Calculated properties

Q: What does DFT (PBE) give for Cd3SSe2 (space group P3m1)?
A: The volume is 28.5 Å³/atom.